Calculated properties

the cerium nickel boride CeNiB4 (space group I4/mmm) was studied in r²SCAN, where its interband ε2 (0.5 eV) equals 52, its interband ε2 (0.75 eV) equals 31, its interband ε2 (1 eV) equals 39, its interband ε2 (1.25 eV) equals 31, its interband ε2 (1.5 eV) equals 25 and its interband ε2 (2 eV) equals 17.
Within r²SCAN, the lanthanum yttrium ruthenium phosphide La3YRu8P8 (space group P4/mmm) is found to have a states at the Fermi level of 0.44 per eV per atom.
the Hf-Cu-Zn-Al compound Hf2Cu4ZnAl (space group P-3m1) was studied in r²SCAN, where its mean Bader basin volume (Hf) equals 14.3 Å³, its mean Bader basin volume (Cu) equals 16.5 Å³, its mean Bader basin volume (Zn) equals 14.3 Å³ and its mean Bader basin volume (Al) equals 10.1 Å³.
Within r²SCAN, the La-Cu-Sn compound LaCuSn (space group P63/mmc) is found to have a resistivity times mean free path along worst axis of 139 ×10⁻¹⁶ Ω m².
CeYSbI2 (space group P3m1) was studied in r2SCAN+rVV10, where its volume equals 36.4 Å³ per atom.
the barium silver tin selenide BaAg2SnSe4 (space group Ama2) was studied in r2SCAN+rVV10, where its shear modulus equals 16.5 GPa, its Young's modulus equals 43.4 GPa, its Poisson ratio equals 0.32, its density equals 5.72 g/cm³, its hydrostatic bulk modulus equals 38.5 GPa and its universal anisotropy index equals 0.25. Experimentally, BaAg2SnSe4 (orthorhombic, I222) has a density of 5.88 g/cm³ (calculated from X-ray cell).
the potassium cadmium fluoride K6CdF8 (space group Fm-3m) was studied in r²SCAN, where its field gradient Vzz (K) equals 1.85 ×10²¹ V/m², its field gradient's asymmetry (K) equals 0.69, its quadrupole coupling size (K) equals 2.70 MHz, its highest NQR line (K) equals 1.45 MHz and its field gradient Vzz (Cd) equals 0.00 ×10²¹ V/m².
the lithium magnesium rhodium oxide Li3Mg2RhO6 (space group C2/m) was studied in r²SCAN, where its field gradient Vzz (Mg) equals 0.23 ×10²¹ V/m², its field gradient's asymmetry (Mg) equals 0.09, its quadrupole coupling size (Mg) equals 1.11 MHz, its highest NQR line (Mg) equals 0.331 MHz, its field gradient Vzz (Rh) equals 12.0 ×10²¹ V/m² and its field gradient's asymmetry (Rh) equals 0.02.
the cesium tungsten fluoride Cs3WF8 (space group I-42m) was studied in r2SCAN+U, where its volume equals 19.2 Å³ per atom.
Li4Mn3Fe3Te2O16 (space group Cm) was studied in r2SCAN+U, where its other spins edge below the valence band top equals 1.23 eV and its other spins edge above the conduction band bottom equals 0.88 eV.
the Nb-Ni-Ru compound Nb2Ni2Ru (space group P4/mbm) was studied in r²SCAN, where its field gradient Vzz (Nb) equals -2.38 ×10²¹ V/m², its field gradient's asymmetry (Nb) equals 0.91, its quadrupole coupling size (Nb) equals 18.4 MHz, its highest NQR line (Nb) equals 2.85 MHz, its field gradient Vzz (Ni) equals 7.70 ×10²¹ V/m² and its field gradient's asymmetry (Ni) equals 0.58.
Within r2SCAN shifted to the HSE06 gap, Cu5Zn4Te3O18 (space group C2/c) is found to have an onset of direct absorption at 1 per μm of 2.83 eV, a calculated onset above band gap of 0.05 eV, an onset of direct absorption at 10 per μm of 3.15 eV, a direct absorption at 589 nm of 0.00 per μm and an efficiency of an ideal solar cell 0.5 μm thick by direct absorption of 6.0 %.
CsAgUSe3 (space group Cmcm) was studied in r2SCAN+rVV10, where its net moment equals 0.33 μB per atom.
Within r2SCAN+rVV10, the palladium iridium selenide Pd2IrSe6 (space group C2/m) is found to have an energy of formation of -0.34 eV per atom.
Within r²SCAN, the gadolinium ytterbium vanadium oxide GdYbV2O8 (space group I-4m2) is found to have a sizes of spin moments (with spin-orbit coupling, Gd) of 6.84 μB and a sizes of spin moments (with spin-orbit coupling, Yb) of 0.88 μB.
CePt3 (space group Pm-3m) was studied in r²SCAN (remark: metallic, and in good metals electrons carry most of the heat), where its bulk over shear modulus equals 2.71, its longitudinal sound speed equals 4.07 km/s, its transverse sound speed equals 2.02 km/s, its mean sound speed equals 2.27 km/s, its Debye temperature equals 259 K and its minimum lattice thermal conductivity equals 0.66 W/(m K).